Calculated properties

r2SCAN+rVV10 run on clean AlN(101̄0), O atom (bonded to C, and to Al of the surface; O-C 1.21 Å, O-surface Al 1.87 Å; one of 2 alike) of intact adsorbed Mo(CO)6, adsorption density 1.08 nm⁻² (remark: a bond of the surface opens) finished: height above the adsorbate-free surface's top heavy atom = 1.9 Å
r2SCAN+rVV10 run on clean MgO(100), F atom (bonded to C, and to Mg of the surface; F-C 1.44 Å, F-surface Mg 2.22 Å; one of 2 alike) of intact adsorbed hexafluorobutadiene, adsorption density 0.71 nm⁻² (remark: at best metastable, as a reacted form is lower) finished: height above the adsorbate-free surface's top heavy atom = 2.1 Å
r2SCAN+rVV10 run on α-cristobalite SiO₂ (101) with silanol number αOH = 4.9 nm⁻² (single silanols), N atom (in C6H17N3Zr; bonded to 2 C and Zr; N-C 1.44 to 1.45 Å, N-Zr 2.04 Å; one of 2 alike) of the adsorbed product of the step O-Zr(NMe2)3* + H → O-Zr(NMe2)2(NMeCH2)* + H2 (earlier: Zr(NMe2)4 binds at O-H and loses NMe2 as HNMe2), adsorption density 0.61 nm⁻² (remark: the product may have lower forms) finished: height above the adsorbate-free surface's top heavy atom = 2.4 Å
r2SCAN+rVV10 run on clean Pt(111), O atom (in C3NiO3; bonded to C; O-C 1.13 Å) of the adsorbed product of the step Ni(CO)4 → Ni(CO)3* + CO*, adsorption density 0.94 nm⁻² (remark: the program warned about the relaxation's electronic state; the product may have lower forms) finished: height above the adsorbate-free surface's top heavy atom = 4.8 Å
r2SCAN+rVV10 run on fluorinated (1̄11) facet of m-HfO₂ (θ_F = 18.3 nm⁻²), F atom (bonded to W; F-W 1.82 Å) of intact adsorbed WF6, adsorption density 0.76 nm⁻² (remark: the surface is metastable, as it has a lower form; a bond of the surface opens) finished: height above the adsorbate-free surface's top heavy atom = 3.7 Å
r2SCAN+rVV10 run on clean β-Si₃N₄(0001) slab, F atom (in C4F5; bonded to C; F-C 1.29 Å; one of 3 alike) of reacted octafluorocyclobutane (split into C4F5 (on N and Si) and 3 × F (on Si)), adsorption density 0.67 nm⁻² (remark: the surface is metastable, as it has a lower form; other products may be lower) finished: height above the adsorbate-free surface's top heavy atom = 2.8 Å
r2SCAN+rVV10 run on clean (0001) face of Al₂O₃ in the alpha phase, I atom (bonded to Ti, and to Al of the surface; I-Ti 3.14 Å, I-surface Al 2.61 Å; one of 2 alike) of intact adsorbed TiI4, adsorption density 0.73 nm⁻² (remark: partly dissociated, with a bond stretched by over 18%; at best metastable, as a reacted form is lower) finished: height above the adsorbate-free surface's top heavy atom = 2.8 Å
r2SCAN+rVV10 run on clean Au(111), Cl atom (in Cl4Mo; bonded to Mo; Cl-Mo 2.25 Å) of the adsorbed product of the step MoCl5 → MoCl4* + Cl*, adsorption density 0.86 nm⁻² (remark: the real surface's full reconstruction is left out; the product may have lower forms) finished: height above the adsorbate-free surface's top heavy atom = 3.9 Å